Simulation summary

According to hybrid DFT (HSE06), Na3LiS4 in Amm2 has a calculated energy band gap of 3.0 eV.
At the AM05 level, Nb₂MnSe₄ (niobium manganese selenide) in C2/m (no spin) shows an electronic density of states near the Fermi level (within about 0.4 eV) of 0.893 states/eV per atom.
At the DFT (PBEsol) level, α-NiS in P6₃/mmc shows an electronic density of states near the Fermi level (within about 0.2 eV) of 0.626 states/eV per atom.
At the DFT (PBEsol) level, Ta₅Al intermetallic in Cmmm (+2.25% uniaxial strain along [010], other dimensions held) shows an electronic density of states near the Fermi level (within about 0.2 eV) of 0.968 states/eV per atom, an energy relative to the unstrained structure of 7.301 meV atom⁻¹ and a uniaxial stress (+ tensile, − compressive) of 5.982 GPa.
According to DFT (PBEsol), V₇Mo₂ intermetallic in C2/m has a mean atomic volume of 13 A^3/atom.
According to r2SCAN+D3(BJ), Sb₃Ga₃N₅As in P3m1 (at 1 GPa) has a volumetric strain of -2.567 %.
According to hybrid DFT (HSE06), CdCrSi₄O₁₀ in P4/ncc has a C44 of 19.69 GPa, a largest local spin magnetic moment μ_spin of 3.277 Bohr magnetons, a Poisson's ratio ν_H in the Hill approximation of 0.349, a polycrystalline longitudinal elastic wave velocity v_l of 6.824 km/s, a transverse elastic wave velocity in the polycrystal of 3.288 km/s and a Debye temperature from elastic constants of 469.9 K.
According to DFT (r2SCAN), SrIn₂O₄ (strontium indium oxide) in Ama2 has a hole conductivity effective mass (directional harmonic mean) of 1.260 m_0.
According to rev-vdW-DF2, AlGaPbBr6 in R3 (+1% uniaxial strain along [11-20]) has a hole conductivity effective mass (directional harmonic mean) of 1.213 m_0, an energy relative to the unstrained structure of 0.093 meV atom⁻¹ and a uniaxial stress (+ tensile, − compressive) of 0.141 GPa.
According to MACE-MPA-0 (machine-learned potential), Nb₆MoRu intermetallic in Pmmm has an enthalpy of formation of -0.2 eV per atom.
At the r2SCAN+D3(BJ) level, TiPt2S2Se4 in Cm shows an enthalpy of formation of -0.8 eV per atom.
According to hybrid DFT (HSE06), BaRh₃Sn₂ intermetallic in P6/mmm has an electronic density of states near the Fermi level (within about 0.2 eV) of 0.240 states/eV per atom, an arithmetic mean of the Voigt and Reuss shear moduli of 64.55 GPa, a modulus of elasticity (Hill average) of 163.4 GPa, a C11 of 175.1 GPa, a C12 of 52.65 GPa and a C13 of 94.31 GPa.